{"compound": "Ca5Ag2Cd", "space_group": "Fmmm, no. 69", "system": "Ag-site Hg (Hg(Ag)), 1 in 8", "method": "HSE06 hybrid DFT", "density of electronic states g(E) within roughly 0.4 eV on either side of the Fermi level [states/eV per atom]": 0.583}
{"compound": "Ca2Zn3Ga4Si", "space_group": "P-4m2", "system": "neutral Ga-on-Zn antisite (4-fold site), 30-atom cell", "method": "r2SCAN+SOC", "density of electronic states g(E) within roughly 0.4 eV on either side of the Fermi level [states/eV per atom]": 0.224}
{"compound": "Ag2CdGeSe2Te2(110) surface", "space_group": "Fmm2, no. 42", "system": "15.3 Å film", "method": "HISS+SOC", "calculated energy band gap [eV]": 1.76}
{"compound": "In2AlGa5P6Sb2", "space_group": "Pm, no. 6", "method": "r2SCAN meta-GGA", "E_form [eV per atom]": -0.35}